- gas-phase dissociative electron attachment e⁻ + AlCl3(NHMe2) → AlCl3⁻ + HNMe2: PBE0-D3(BJ)//ωB97X-D3(BJ) (remark: not checked against measurements) thermochemical threshold energy at 0 K 0.41 eV
- gas-phase dissociative electron attachment e⁻ + GeF4(SMe2) → GeF4⁻ + Me2S: B2GP-PLYP-D3(BJ)//ωB97X-D3(BJ) (remark: not checked against measurements) thermochemical threshold energy at 0 K -0.91 eV
- H⁻ + GaBr<sub>2</sub>⁺ ion-pair channel of gas-phase GaHBr<sub>2</sub> under electron impact: B2GP-PLYP-D3(BJ)//ωB97X-D3(BJ) (remark: not checked against measurements) thermochemical threshold energy at 0 K 10.36 eV
- the gas-phase dissociative ionization e⁻ + GeOF → GeF⁺ + O + 2 e⁻: ωB97M-V//ωB97X-D3(BJ) (remark: not checked against measurements) thermochemical threshold energy at 0 K 11.37 eV
- NSi<sub>2</sub>H<sub>6</sub>⁻ + Si DEA channel of gaseous Si(NSi<sub>2</sub>H<sub>6</sub>): PBE0-D3(BJ)//ωB97X-D3(BJ) (remark: not checked against measurements) thermochemical threshold energy at 0 K 1.59 eV
- gas-phase dissociative ionization e⁻ + VO(OMe)3 → V(OMe)3 + O⁺ + 2 e⁻: B2GP-PLYP-D3(BJ)//ωB97X-D3(BJ) (remark: not checked against measurements) thermochemical threshold energy at 0 K 20.62 eV
- the gas-phase dissociative ionization e⁻ + C3H6 → CH3CHCH + H⁺ + 2 e⁻, parent molecule: propene: r2SCAN-D4//ωB97X-D3(BJ) thermochemical threshold energy at 0 K 18.12 eV
- the gas-phase dissociative ionization e⁻ + OCH2CF3 → CF3CHO⁺ + H + 2 e⁻, parent molecule: 2,2,2-trifluoroethoxyl radical: PBE0-D3(BJ)//ωB97X-D3(BJ) (remark: not checked against measurements) thermochemical threshold energy at 0 K 12.04 eV
- gas-phase dissociative ionization e⁻ + GeH2(tBu) → GeH2 + tBu⁺ + 2 e⁻: B2GP-PLYP-D3(BJ)//ωB97X-D3(BJ) (remark: not checked against measurements) thermochemical threshold energy at 0 K 8.58 eV
- electron-attachment-induced fragmentation of vapor-phase TaClBr<sub>2</sub> into TaClBr⁻ and neutral Br: r2SCAN-D4//ωB97X-D3(BJ) (remark: not checked against measurements; a ground state's spin is unsure) thermochemical threshold energy at 0 K 2.93 eV
- gas-phase dissociative electron attachment e⁻ + RhMeCl2 → RhMeCl + Cl⁻: ωB97M-V//ωB97X-D3(BJ) (remark: not checked against measurements; a ground state's spin is unsure) thermochemical threshold energy at 0 K -0.73 eV
- gas-phase dissociative ionization e⁻ + SnHEt2 → SnEt2 + H⁺ + 2 e⁻: ωB97M-V//ωB97X-D3(BJ) (remark: not checked against measurements) thermochemical threshold energy at 0 K 15.45 eV
- the gas-phase dissociative electron attachment e⁻ + AlMeEt → AlEt + CH3⁻: CCSD(T)//ωB97X-D3(BJ) (remark: not checked against measurements) thermochemical threshold energy at 0 K 1.81 eV
- gas-phase dissociative electron attachment e⁻ + Me2C=CH2 → CH3CCH2⁻ + CH3, parent molecule: isobutene: ωB97M-V//ωB97X-D3(BJ) (remark: not checked against measurements) thermochemical threshold energy at 0 K 3.58 eV
- gas-phase dissociative electron attachment e⁻ + GaMe(OH)2 → GaMe(OH)⁻ + OH: ωB97M-V//ωB97X-D3(BJ) (remark: not checked against measurements) thermochemical threshold energy at 0 K 3.09 eV
- the gas-phase dissociative electron attachment e⁻ + W(NH2)2 → W(NH2)⁻ + NH2: PBE0-D3(BJ)//ωB97X-D3(BJ) (remark: not checked against measurements; a ground state's spin is unsure) thermochemical threshold energy at 0 K 3.53 eV
- gas-phase dissociative ionization e⁻ + WOCl4(OMe2) → WOCl3(OMe2) + Cl⁺ + 2 e⁻: r2SCAN-D4//ωB97X-D3(BJ) (remark: not checked against measurements) thermochemical threshold energy at 0 K 15.88 eV
- Cl-atom loss on electron ionization of gaseous RhFCl (products: RhF⁺ + Cl + 2 e⁻): ωB97M-V//ωB97X-D3(BJ) (remark: not checked against measurements) thermochemical threshold energy at 0 K 12.59 eV
- gas-phase ion-pair formation e⁻ + Ge(allyl)Me3 → GeMe3⁺ + allyl⁻ + e⁻: r2SCAN-D4//ωB97X-D3(BJ) (remark: not checked against measurements) thermochemical threshold energy at 0 K 8.49 eV
- gas-phase dissociative electron attachment e⁻ + GeH3(NHMe) → GeH2(NHMe)⁻ + H: B2GP-PLYP-D3(BJ)//ωB97X-D3(BJ) (remark: not checked against measurements) thermochemical threshold energy at 0 K 1.95 eV
- gas-phase dissociative electron attachment e⁻ + AsH2(OSiMe3) → AsH2 + OSiMe3⁻: PBE0-D3(BJ)//ωB97X-D3(BJ) (remark: not checked against measurements) thermochemical threshold energy at 0 K 0.56 eV
- gas-phase dissociative ionization e⁻ + GeCl(NMe2)2 → GeCl(NMe2) + NMe2⁺ + 2 e⁻: r2SCAN-D4//ωB97X-D3(BJ) (remark: not checked against measurements; a ground state's spin is unsure; the ion is taken intact, though it has a lower isomer) thermochemical threshold energy at 0 K 9.51 eV
- H⁻ + AsCl<sub>2</sub>⁺ ion-pair channel of gas-phase AsHCl<sub>2</sub> under electron impact: r2SCAN-D4//ωB97X-D3(BJ) (remark: not checked against measurements) thermochemical threshold energy at 0 K 10.64 eV
- gas-phase dissociative ionization e⁻ + GeH3(SiMe3) → GeH3 + SiMe3⁺ + 2 e⁻: B2GP-PLYP-D3(BJ)//ωB97X-D3(BJ) (remark: not checked against measurements) thermochemical threshold energy at 0 K 9.43 eV
- electron-attachment-induced fragmentation of vapor-phase MoO<sub>2</sub>FCl into MoOFCl⁻ and neutral O: PBE0-D3(BJ)//ωB97X-D3(BJ) (remark: not checked against measurements) thermochemical threshold energy at 0 K 4.22 eV
- the gas-phase ion-pair formation e⁻ + iPrCp → C5H4⁻ (SMILES [C]1C=CC=C1) + iPr⁺ + e⁻, parent molecule: isopropylcyclopentadienyl radical: CCSD(T)//ωB97X-D3(BJ) (remark: not checked against measurements) thermochemical threshold energy at 0 K 10.04 eV
- gas-phase electron-impact dissociative ionization GaCl(OH)<sub>2</sub> + e⁻ → Cl⁺ + Ga(OH)<sub>2</sub> + 2e⁻: PBE0-D3(BJ)//ωB97X-D3(BJ) (remark: not checked against measurements) thermochemical threshold energy at 0 K 17.19 eV
- gas-phase electron-impact dissociative ionization OsO<sub>2</sub>Cl + e⁻ → O⁺ + OsOCl + 2e⁻: r2SCAN-D4//ωB97X-D3(BJ) (remark: not checked against measurements; includes a large, rough spin-orbit shift) thermochemical threshold energy at 0 K 20.06 eV
- gas-phase dissociative electron attachment e⁻ + GaMe2(NHtBu) → GaMe2⁻ + NHtBu: r2SCAN-D4//ωB97X-D3(BJ) (remark: not checked against measurements) thermochemical threshold energy at 0 K 2.59 eV
- electron-induced dipolar dissociation of gaseous GeH<sub>3</sub>(OH) into GeH<sub>3</sub>⁺ and OH⁻: r2SCAN-D4//ωB97X-D3(BJ) (remark: not checked against measurements) thermochemical threshold energy at 0 K 10.60 eV
- TiCl<sub>3</sub>⁻ + NSi<sub>2</sub>H<sub>6</sub> channel of dissociative attachment to TiCl<sub>3</sub>(NSi<sub>2</sub>H<sub>6</sub>) in the gas phase: ωB97M-V//ωB97X-D3(BJ) (remark: not checked against measurements) thermochemical threshold energy at 0 K 1.38 eV
- the gas-phase dissociative ionization e⁻ + W(CO)5(NH3) → W(CO)4(NH3)⁺ + CO + 2 e⁻: ωB97M-V//ωB97X-D3(BJ) (remark: not checked against measurements; far from the other functionals) thermochemical threshold energy at 0 K 8.76 eV